DFT results

PBEsol ΔSCF on HSE06 geometries gives an O atom (bonded to 1 Ga at 1.94 Å and 3 Zn at 1.98 to 2.09 Å; 2.9 Å from the defect's centre; 2.2 Å into the amorphous InGaZnO4 from the interface) at interstitial O (charge -2; 1.8 Å into the amorphous InGaZnO4 from the interface) in a stack of bilayer of a-SiO₂ on top of a-InGaZnO₄ (remark: atoms' shifts narrowly missed their lab check; one small model of the interface; includes a wider rearrangement of the stack) an O 1s chemical shift from the average binding energy in the bulk-like region of the amorphous InGaZnO₄ in the absence of the defect of 0.02 eV, an O 1s initial-state shift with respect to the average binding energy in the interior of the amorphous InGaZnO₄ without the defect of -0.07 eV and a core-hole relaxation contribution to the O 1s chemical shift vs. the defect-free a-InGaZnO₄ interior average of 0.09 eV.

HSE06 on r2SCAN geometries predicts that a Zn atom (bonded to 4 O; 3.59 Å from the defect) at an O vacancy with one H 3.0 Å away (charge -1; as H on metal; the missing O was bonded to 1 Ga and 2 Zn; the metals nearest to the vacant site are Ga at 1.6 Å, Zn at 1.7 Å, Zn at 2.0 Å, Zn at 3.0 Å and Zn at 3.2 Å) in amorphous phase of In-Ga-Zn-O with 5:1:3 cation stoichiometry (remark: such values missed their lab check; a learned potential made the glass; it may ionize in a larger cell; metals trap two of the electrons, and in HSE06 such forms are almost never as stable as charge +1) has a ⁶⁷Zn quadrupolar coupling constant C_Q of -23.9 MHz.

rev-vdW-DF2 predicts that the decomposition of surface-bound (CH₃)₂NNH₂ to surface-bound CH₃N(CH₂)NH₂ and H on Ru(0001) with 2.0 coadsorbed CH₂CHCHCH₂ per nm² (1.02 nm² cell) (remark: this method missed its lab check on clean surfaces' barriers) has an activation energy from the adsorbed reactant of 0.57 eV and a difference in gas-referenced transition-state energy between the covered and clean surfaces (covered − clean) of 0.64 eV.

r2SCAN on r2SCAN+rVV10 geometries predicts that N-doped 2H-MoS₂ (P63/mmc) with 2.08% of S sites substituted (7.7×10²⁰ cm⁻³) (bulk layered crystal, periodic array of neutral dopants, at the undoped r2SCAN+rVV10 lattice, no spin-orbit coupling) (remark: the same calculation in HSE06 missed its lab check) has a computed ΔE_g on doping (host-like band edges) of -0.103 eV.

ωB97X-D3(BJ) gives the reactant complex of the gas-phase ligand exchange Ta((CH3)3CN)(N(CH3)2)3 + AlH(CH3)2 → TaH((CH3)3CN)(N(CH3)2)2 + Al(N(CH3)2)(CH3)2 (singlet) an Al-N bond distance (bond that forms during the reaction) of 3.78 Å and an aluminum-nitrogen bond order from Mayer analysis for the bond that the reaction forms of 0.00.

rev-vdW-DF2 gives the surface reaction HN(CH₃)₂* → N(CH₃)₂* + H* over θ-CuAl₂(101) (Al/Cu termination) (remark: this method missed its lab check) an activation energy from the adsorbed reactant of 1.06 eV and an E_TS relative to the gas-phase reactant of -0.07 eV.

r2SCAN+rVV10 gives a surface O atom (bonded to 2 Zr, and to Hf of the adsorbate; 0.3 Å below the adsorbate-free surface's top heavy atom) beside the adsorbed product of the step O-Hf(C5H5)(NMe2)2* + H2O → O-Hf(C5H5)(NMe2)(OH)* + HNMe2 (earlier: HfCp(NMe2)3 binds at O-H and loses NMe2 as HNMe2) on hydroxylated monoclinic ZrO₂(001) surface (7.5 bridging OH/nm²) (coverage 0.93 per nm²) (remark: the product may have lower forms) a minimum bond distance r_min(O–Zr) of 2.02 Å, a longest O–Zr bond length of 2.11 Å and a bond length between surface O and adsorbate Hf of 2.26 Å.

BEEF-vdW on rescaled rev-vdW-DF2 geometries gives a single Mg_Si substitution in the top atomic plane of the Si-terminated (10-11) surface of hexagonal MoSi₂ (remark: the same calculation in rev-vdW-DF2 missed its lab check on pure metals) a substitution energy of Mg for Si relative to bulk Mg and bulk Si of 0.21 eV and an energy change on moving the impurity to this site from an equivalent site 4.5 Å below the surface of -1.16 eV.

PBEsol ΔSCF on r2SCAN+rVV10 geometries predicts that a Mo atom (in a molecule with no bond to the surface; bonded to 4 N) of intact adsorbed Mo(NtBu)2(NMe2)2 on β-Si₃N₄(0001) (6.0 NH₂/nm², 6.0 NH/nm²) (coverage 0.67 per nm²) (remark: not checked against measurements; less sure for a transition metal in a compound) has a core-level Mo 3d5/2 binding-energy shift (relative to Mo bonded to 4 N in gaseous Mo(NtBu)2(NMe2)2) of -0.52 eV.

HSE06 predicts that Fe_Si in zircon-type HfSiO₄ (with the pure elements as reservoirs) (remark: a hybrid suits this metal reservoir poorly; not checked against measurements) has a defect formation energy at the valence band maximum (q = -2) of 13.43 eV.

DD-PBE0 on HSE06 geometries gives a nearest-neighbor Ge_Al–Ge_Al pair in corundum (Al₂O₃) (charge +1, spin 1/2, about C3 symmetry, nucleus: Al with 6 O at 1.83 to 2.01 Å, 3.7 Å from the atom with the most spin, mean of 3 alike) (remark: this charge is never the stable one) an e²qQ/h of ²⁷Al of 2.73 MHz and a ∫(ρ↑ − ρ↓) dV over the atom's Voronoi cell of 0.002 electrons.

r2SCAN on r2SCAN+rVV10 geometries predicts that the reaction Si-O + HF → Si-F + H-O of one molecule with one Si-O bond in amorphous La2Si2O7 (at one 1.66 Å bond picked as typical, with the attacked Si bonded to 4 O, and the leaving O to 2 Si at an angle of 118° to the bond) (remark: barely checked against measurements; a learned potential made the glass; other bonds change too; probably about 0.2 eV too low, to judge by coupled cluster on molecules; the search is unsure in glasses with a metal; the highest of 2 saddles; includes the molecule's move from another atom, where it may react more easily; the attacked bond doesn't fully break) has a barrier height from the molecule's lowest-energy configuration adjacent to the bond of 0.54 eV.

ωB97M-V//ωB97X-D3(BJ) (ωB97X-V for some structures) predicts that the reactant complex of the gas-phase ligand exchange Mo(N(CH3)2)4 + AlCl3 → Mo(N(CH3)2)3Cl + Al(N(CH3)2)Cl2 (singlet) (remark: not checked against measurements; spin-contaminated) has a ΔH(298 K) relative to separated reactants of -190.6 kJ mol⁻¹.

ωB97M-V//r2SCAN+rVV10 predicts that the reaction HfH4* → HfH4(g) at the added Hf atom (originally bonded to 6 F) on (100) surface of HfF₄ with one extra HfF₄ unit (1.52 nm² cell) (remark: not checked against measurements) has a desorption energy of the volatile etch product of 3.71 eV.

HSE06 on r2SCAN+rVV10 geometries predicts that polar orthorhombic (Pca21) HfO2 with Y on 6.25% of the cation sites and compensating vacancies on 1.56% of the O sites ((001) film at +1% biaxial strain, one quasi-random Hf30Y2O63 cell, uniform polarization reversal through the tetragonal structure) (remark: the tetragonal structure is no minimum here, so the path may pass by others) has a computed VBM–CBM gap (at the transition state) of 5.35 eV.

optB88-vdW//rev-vdW-DF2 gives AlCl3 adsorbed on Al-terminated Al3Ta(110) precovered with 8.6 F per nm² (1.4 nm² cell) (remark: a rough estimate, and no saddle; the path's top lies elsewhere) an energy barrier for the molecule to penetrate the adlayer, relative to the gas phase of 0.14 eV.